Calculated properties

We ran RPBE on rescaled r2SCAN geometries on an isolated [0001] wire in vacuum, 1.02 nm in diameter, of ditantalum nitride [P-3m1] (30 atoms per repeat, as Ta20N10, in a competing spin state with moments of up to 0.22 μB that sum to 1.47 μB) (remark: functionals differ widely on its moments) and found that its ΔE per 30-atom cell with respect to the magnetic configuration with moments of up to 0.14 μB totalling 0.69 μB is 0.007 eV.